Calculated properties

At the LAK on r2SCAN geometries level, an In atom (neighbours O at 2.11, 2.16, 2.21 and 2.23 Å; nearest metal Zn at 2.86 Å; 3.44 Å from the defect) with the most spin in its sphere at an O vacancy holding one H (charge 0; as H on metal; the missing O was bonded to 1 In and 2 Ga; nearest metals Ga at 1.7 Å, Ga at 1.7 Å, Zn at 2.9 Å, In at 3.4 Å and Zn at 3.5 Å) in InGaZnO₄ quenched into the amorphous state at 270 K ps⁻¹ (remark: not checked against measurements; a learned potential made the glass; the isotropic part lacks core polarization; this form is never the stable one in HSE06) shows a ¹¹⁵In isotropic hyperfine coupling constant of 3767 MHz, a weakest principal hyperfine coupling to the indium-115 nucleus of 3681 MHz, an A_mid(¹¹⁵In) (hyperfine principal value of intermediate magnitude) of 3683 MHz and a strongest principal hyperfine coupling to the indium-115 nucleus of 3938 MHz. According to r2SCAN-D4//ωB97X-D3(BJ), the gas-phase dissociative electron attachment e⁻ + PH(NEt2)2 → PH(NEt2) + NEt2⁻ (remark: not checked against measurements) has a thermochemical reaction threshold ΔE(0 K) of 1.84 eV.